DFT results

[HSE] InSbTe2 (C2/m, #12), under an applied pressure of 1 GPa: calculated E_gap = 0.64 eV
[r²SCAN] potassium nickel zinc fluoride K3Ni2ZnF9 (P6_3/mmc, #194): magnetization M = 0.27 μ_B/atom
[HSE12] Sr4AuHg3 (Pmm2): atomic volume = 33.5 Å³ per atom
[PET-OMat-S (machine-learned potential)] Pt3Fe2Co (Pmm2): atomic volume = 13.8 Å³ per atom